| crystal | space group | functional | volume dependence of the magnetic moment, ∂ln m/∂ln V | bulk modulus [GPa] |
|---|---|---|---|---|
| RuCoAs4 | P2/m, no. 10 | r2SCAN | 9.41 | 146 |